First-principles data

Q: What does r2SCAN give for Sm3Co2Ge4 [C2/m]?
A: The g(EF) is 0.46 per eV per atom.

Q: What does r2SCAN give for SrTaO2N [C222_1]?
A: The size of the Ta NMR quadrupolar coupling CQ is 1057 MHz and the position of the highest-frequency peak in the tantalum NQR spectrum is 223 MHz.

Task: estimate the r2SCAN+U+rVV10 result for TlCuCoCl6 [P1].
Answer: Cu spin moment magnitude (with SOC) 0.55 μB and Co spin moment magnitude (with SOC) 2.65 μB

Q: What does r2SCAN give for Zr6RuN [P-1]?
A: The interband imaginary permittivity ε″ at 0.5 eV is 57, the interband imaginary permittivity ε″ at 0.75 eV is 43, the interband imaginary permittivity ε″ at 1 eV is 34, the interband imaginary permittivity ε″ at 1.25 eV is 31, the interband imaginary permittivity ε″ at 1.5 eV is 31 and the interband imaginary permittivity ε″ at 2 eV is 24.

Q: What does r2SCAN+rVV10 give for C14H14Sn [P-1]?
A: The energy separation between the two highest valence bands is 0.21 eV.

Task: estimate the r2SCAN result for Li3Sc3SnGe2 [P-62m].
Answer: Sc-3d N(EF) per eV per Sc atom 0.26, Sn-5s N(EF) per eV per Sn atom 0.001, Sn-5p N(EF) per eV per Sn atom 0.094, Ge-4s N(EF) per eV per Ge atom 0.002 and Ge-4p N(EF) per eV per Ge atom 0.053

Task: estimate the r2SCAN+U result for Cu2TiV3(PO4)6 [P1].
Answer: phosphorus 3p occupation number per atom 1.0, occupied P 3p band center relative to the Fermi level -7.14 eV, oxygen 2p occupation number per atom 5.0 and occupied O 2p band center relative to the Fermi level -4.92 eV

Task: estimate the r2SCAN result for YPd2In2 [P2_1/m].
Answer: lightness (L*) 76, CIELAB a* 2, CIELAB yellow-blue coordinate b* 2 and C* 3